DFT results

1. Pd3Se2 in R32: r2SCAN meta-GGA formation energy -0.32 eV atom⁻¹
2. PbRb2BrI3 in Immm: PET-MAD-S 1.6 (machine-learned potential) formation energy -1.49 eV atom⁻¹
3. AlIrTaLi in F-43m: PET-OMat-S (machine-learned potential) formation energy -0.69 eV atom⁻¹
4. Si3C in R-3m: r2SCAN meta-GGA formation energy 0.28 eV atom⁻¹
5. PtAs in P-3m1: SCAN (remark: doubtful: it includes the strain energy of another functional's geometry) formation energy -0.54 eV atom⁻¹
6. MgNiZn in Imma: optB86b-vdW formation energy -0.27 eV atom⁻¹
7. Pb4Hg2Se3Te3 in Cm: DFT-LDA formation energy -0.28 eV atom⁻¹
8. Pd2GeO6 in C2/m: DFT-LDA (remark: doubtful: it includes the strain energy of another functional's geometry) formation energy -1.07 eV atom⁻¹
9. CoLa2Si in R3m: AM05 (remark: doubtful: it includes the strain energy of another functional's geometry) formation energy -0.49 eV atom⁻¹
10. CsGaAsH in P3m1: PET-OMat-S (machine-learned potential) formation energy -0.36 eV atom⁻¹
11. Ni3Ag2CuO6 in C2/m: r2SCAN meta-GGA (remark: doubtful) formation energy -0.75 eV atom⁻¹
12. PbSnHg2P4 in I-4: vdW-DF-C09 formation energy 0.05 eV atom⁻¹
13. Fe2LiIO6 in R3: r2SCAN meta-GGA formation energy -1.25 eV atom⁻¹
14. H2As2ZrO6 in P-3m1: MACE-MPA-0+D3(BJ) (machine-learned potential) (remark: doubtful: it relaxed to a cell whose proportions differ from the given one's by over 8%) formation energy -1.63 eV atom⁻¹
15. β-mercury sulfide in F-43m: RPA@r2SCAN formation energy -0.23 eV atom⁻¹; vs experimental value: formation enthalpy = -53.6 kJ/mol (metacinnabar, 298.15 K)
16. Co3NiMn4 in Im-3m: MACE-MPA-0 (machine-learned potential) formation energy -0.05 eV atom⁻¹
17. Ni2IrY3 in P4/mmm: r2SCAN meta-GGA formation energy -0.52 eV atom⁻¹
18. Sr2CuPbTe4 in P2/m: optB88-vdW (remark: doubtful: it includes the strain energy of another functional's geometry) formation energy -0.83 eV atom⁻¹
19. CoNi3Nb2 in R-3m: MACE-MPA-0 (machine-learned potential) formation energy -0.18 eV atom⁻¹
20. Al2GaZnMg in I4mm: PBEsol+D3 formation energy -0.07 eV atom⁻¹
21. Ba4Zn5Bi in C2/m: DFT (PBEsol) formation energy -0.27 eV atom⁻¹
22. Pb3Ge5 in Pmm2: SCAN (remark: doubtful: it includes the strain energy of another functional's geometry) formation energy 0.15 eV atom⁻¹
23. Sn2Ru6Zr3Ge in Immm: r2SCAN meta-GGA formation energy -0.65 eV atom⁻¹
24. ZrTaHfSi6 in P2: HSE06 hybrid DFT formation energy -0.54 eV atom⁻¹
25. GaBNSb in Pmc21: PET-OMat-S (machine-learned potential) formation energy -0.02 eV atom⁻¹
26. Cd2Cs2BrCl5 in Cm: DFT (PBEsol) formation energy -1.50 eV atom⁻¹
27. IrNbSi in F-43m: rSCAN formation energy -0.83 eV atom⁻¹
28. NbAlPb2O6 in Pmm2: MACE-MPA-0 (machine-learned potential) formation energy -2.24 eV atom⁻¹
29. AuH4WNS4 in I-4: rVV10 formation energy -0.42 eV atom⁻¹
30. GaPt3Ba2 in Pmm2: DFT (PBEsol) formation energy -0.68 eV atom⁻¹
31. Ni4ScMg in F-43m: OFR2 (remark: doubtful: it includes the strain energy of another functional's geometry) formation energy -0.41 eV atom⁻¹
32. Mo3N in P-6m2: rMS-RPBEl formation energy 0.04 eV atom⁻¹